First-principles data

Q: What does PBEsol give for a nanosheet of Sn2Hf2SeS3Te4?
A: The density of states within about 0.4 eV of the Fermi energy is 0.236 states/eV per atom and the E_mix (reference: HfSnSe2Te2 and HfSnS2Te2 sheets of the same type) is -1.745 meV per atom.

Q: What does PBEsol give for a neutral Zr-on-Ti antisite in HfZrTiN3 (P3m1) (under +1.5% of biaxial strain in the (0001) plane, 24-atom cell)?
A: The density of states within about 0.4 eV of the Fermi energy is 0.333 states/eV per atom.

Task: estimate the r2SCAN result for neutral Ga on the In site in trigonal GaInBAs3 (P3m1) (24-atom cell).
Answer: density of states within about 0.4 eV of the Fermi energy 0.036 states/eV per atom

Q: What does r2SCAN give for Sr-site K in beta-strontium disilicide (I41/amd) (1 in 10)?
A: The density of states within about 0.4 eV of the Fermi energy is 0.310 states/eV per atom.